Crystal & System & Functional & Remark & Wave number within the harmonic approximation [cm-1] \\
\hline
wurtzite OZn & Li_Zn–Hᵢ center, charge 0, C3v symmetry, local vibrational mode: the 3rd highest of 5, shared by the defect's Li and H, 2-fold degenerate & PBEsol at r²SCAN's lattice & its lab check passed, but had no case like this; may lie within the host's longitudinal optical band & 578 \\